First-principles data

crystal, space group, system, functional, remark, result
SiO2/4H-SiC(1-100) interface, -, Si atom (bonded to 4 C at 1.84 to 1.93 Å; 2.1 Å from the defect's centre; 1.1 Å into the 4H-SiC from the interface) at interstitial H (charge -1; 1.7 Å into the 4H-SiC from the interface) in a stack, r2SCAN ΔSCF on HSE06 geometries, atoms' shifts narrowly missed their lab check; one small model of the interface; the frozen core made Si's shifts 12% too large in test molecules, Si 2p core-level shift relative to the same atom in the defect-free structure -0.53 eV
pristine RuAl(110), -, "ordered monolayer of the alkyne C10H18 (R-C≡CH → RCC* + ½ H2, R = octyl), packing density 3.19 molecules/nm², 2 per supercell", r2SCAN+rVV10 on rev-vdW-DF2 geometries, this kind of calculation missed its lab check; r2SCAN+rVV10's magnetism here may be an artefact; such changes were mostly too negative, work function change upon coating -1.11 eV
alpha-Al2O3, R-3c, "F on O's site next to Hf on Al's site, charge 0", r2SCAN, -, Bader charge of one O atom 2.6 Å from the defect center -1.56 e; Bader charge of one O atom 2.7 Å from the defect center -1.67 e; Bader charge of one O atom 3.0 Å from the defect center -1.67 e; Bader charge of one Al atom 3.0 Å from the defect center 2.51 e; Bader charge of one O atom 3.2 Å from the defect center -1.59 e; average Bader charge of 2 O atoms 3.4 Å from the defect center -1.67 e
Al4AsSb3, "P-43m, no. 215", "ruthenium dopant on an aluminum site, alloy with an ordered atomic arrangement", HSE06, -, "0–0 transition energy for electron capture starting from charge state +1 1.02 eV; relaxation energy E_rel (electron capture, initial charge +1) 0.13 eV; average phonon energy ⟨ħω⟩ for electron trapping at a defect of charge +1 28 meV; Huang–Rhys factor (lower bound) for electron capture in the +1 charge state 4.6; classical NMP barrier (e⁻ capture, initial charge state +1) 1.56 eV; vertical emission energy for radiative electron capture by the +1 state 0.89 eV"
HI on Ir(111) with 1.9 hfac nm⁻² preadsorbed, -, "1.61 nm² cell, hfac: hexafluoroacetylacetonate", optB88-vdW//rev-vdW-DF2, the same calculation in rev-vdW-DF2 missed its lab check on clean surfaces, adsorption energy (negative values indicate binding) -0.85 eV
wurtzite GaN, "P63mc, no. 186", "palladium dopant on a gallium site, neutral charge state, spin moment 3 μB, defect density 1×10²⁰ cm⁻³, within the RTA at 300 K", r2SCAN + T-matrix and Boltzmann transport, this method missed its lab check; leaves out scattering by the defect's spin or reorientation, phonon frequency at 50% thermal conductivity accumulation 2.1 THz; phonon MFP at 50% thermal conductivity accumulation 730 nm
B1 MgO, -, "technetium dopant on a magnesium site, charge +1, spin 1, about D4h symmetry, nucleus: O with 1 Tc at 2.05 Å and 5 Mg at 2.14 to 2.19 Å, 2.05 Å from the atom with the most spin, mean of 2 alike", DD-PBE0 on HSE06 geometries, -, ¹⁷O A_iso -2.47 MHz; electron–nuclear dipolar coupling constant T for ¹⁷O (A∥ = A_iso + 2T) 4.11 MHz; CQ(¹⁷O) -2.34 MHz; local spin population from Voronoi analysis 0.098 electrons
amorphous In-Ga-Zn-O (In:Ga:Zn = 1:3:6), -, "Zn atom (bonded to 4 O; 3.51 Å from the defect) at interstitial H (charge -1; as H on metal; nearest metals Ga at 1.6 Å, Ga at 2.0 Å, Ga at 2.9 Å, In at 3.0 Å and Zn at 3.3 Å)", r2SCAN, "not checked against measurements; a learned potential made the glass; usually not the lowest form at this charge; without the cell's charged background, about 0.2 eV higher per unit of positive charge; with the core hole its sign may differ", "initial-state zinc 1s core-electron binding energy minus its mean value in the film without defects -0.18 eV; initial-state contribution to the Zn 1s binding energy shift, referenced to the same atom with no defect present 0.10 eV"
the third transition state in the aqueous cleavage of the Si-N bond of Si(NHSiH3)(OH)2-NHSiH3 (a cluster model of silicon nitride) by HF2⁻, -, "3 further explicit waters, etchant at 1 mol/L, associative path; at this point: Si-N breaks", ωB97M-V/SMD//B3LYP-D4, -, Wiberg bond order between the central Si and the leaving N 0.17; IAO atomic charge at the Si centre 1.89 e; leaving N atom charge (IAO) -0.99 e
gaseous LaCl3(thf), -, name: trichloro(tetrahydrofuran)lanthanum, binary-encounter-Bethe (BEB) theory on Hartree-Fock orbitals with an ωB97M-V threshold, not checked against measurements, total electron ionization cross section at 100 eV 24.0 Å²; total electron ionization cross section at 200 eV 18.9 Å²; total electron ionization cross section at 500 eV 11.1 Å²; total electron ionization cross section at 1000 eV 6.69 Å²
Ta, "Im-3m, no. 229", "random substitution of tantalum by rhenium, c = 3.0/100 per lattice site", r2SCAN on PBEsol geometries, -, N(EF) 1.2 states/(eV atom)
amorphous Nb2O5, -, "reaction Nb-O + HBr → Nb-Br + H-O of one molecule with one Nb-O bond, at one 1.94 Å bond picked as typical, with the attacked Nb bonded to 7 O, and the leaving O to 2 Nb at an angle of 166° to the bond", rev-vdW-DF2 on r2SCAN+rVV10 geometries, not checked against measurements; a learned potential made the glass; the search is unsure in glasses with a metal, reactant complex energy with respect to the isolated molecule and the empty glass 0.91 eV